{"compound": "ZnLuAsO", "space_group": "R-3m", "method": "MACE-MPA-0 (machine-learned potential)", "remark": "without LO-TO splitting", "top zone-centre optical mode [cm^-1]": 453}
{"compound": "Cu3AsSe4", "space_group": "I-42m", "system": "sheared by +1.5% between the [110] and [001] axes", "method": "GGA-PBEsol", "remark": "without LO-TO splitting", "top zone-centre optical mode [cm^-1]": 224}